{"formula": "Ni3Ir13", "sg": "Amm2", "xc": "DFT (r2SCAN)", "states at Fermi level with spin-orbit coupling [per eV per atom]": 1.13, "cohesive energy with spin-orbit coupling [eV/atom]": 5.98}
{"formula": "La3Cu2Au", "sg": "#164", "xc": "DFT (r2SCAN)", "states at Fermi level with spin-orbit coupling [per eV per atom]": 0.73}
{"formula": "Pt2Cu5", "sg": "#12", "xc": "DFT (r2SCAN)", "states at Fermi level with spin-orbit coupling [per eV per atom]": 0.31, "cohesive energy with spin-orbit coupling [eV/atom]": 4.37}
{"formula": "MgInGaSn", "sg": "#216", "xc": "DFT (r2SCAN)", "states at Fermi level with spin-orbit coupling [per eV per atom]": 0.29}
{"formula": "NaAu4Ga2", "sg": "#14", "xc": "DFT (r2SCAN)", "states at Fermi level with spin-orbit coupling [per eV per atom]": 0.21}
{"formula": "NbRu2Au", "sg": "P4/mmm", "xc": "DFT (r2SCAN)", "states at Fermi level with spin-orbit coupling [per eV per atom]": 0.52}
{"formula": "Ni5Sn", "sg": "#12", "xc": "DFT (r2SCAN)", "states at Fermi level with spin-orbit coupling [per eV per atom]": 1.02}
{"formula": "Sc2CoIrGa4", "sg": "#38", "xc": "DFT (r2SCAN)", "states at Fermi level with spin-orbit coupling [per eV per atom]": 0.60}
{"formula": "BaCa2YAu4", "sg": "R-3m", "xc": "DFT (r2SCAN)", "states at Fermi level with spin-orbit coupling [per eV per atom]": 0.64}
{"formula": "Sc6SnBi2Te3", "sg": "#12", "xc": "r2SCAN+rVV10", "states at Fermi level with spin-orbit coupling [per eV per atom]": 0.40}
{"formula": "Pd8PtBi2", "sg": "#71", "xc": "DFT (r2SCAN)", "states at Fermi level with spin-orbit coupling [per eV per atom]": 0.68}
{"formula": "Tl2CoF6", "sg": "C2/m", "xc": "r2SCAN+U", "states at Fermi level with spin-orbit coupling [per eV per atom]": 0.25}